Simulation summary

At the r²SCAN+U, with Yb²⁺ and U = 5 eV level, Yb2NiAg2Zn4 (space group Cm) (U: 5, valence: 2) shows a position of the highest filled 4f level by r2SCAN+U of -1.2 eV.